{"formula": "the reaction CH3NHCCH2* → CH2CNHCH2* + H* on Co/Si-terminated CoSi(100)", "xc": "harmonic transition-state theory on RPBE//rev-vdW-DF2", "log10 k_f(200 °C) in s⁻¹": 2.3, "log10 k_f(300 °C) in s⁻¹": 4.1, "log10 k_f(400 °C) in s⁻¹": 5.4, "log₁₀(k_−1/s⁻¹), reverse step, per site with θ = 1 for each reacting adsorbate, T = 300 °C": 7.9}
{"formula": "an isolated pair of neutral N and Y atoms", "case": "lowest electronic state found, spin-unrestricted", "xc": "scalar-relativistic CCSD(T)", "remark": "unlike r2SCAN's", "excess of α over β electrons at an interatomic distance of 0.7 Å": 0.00, "excess of α over β electrons at an interatomic distance of 0.8 Å": 0.00}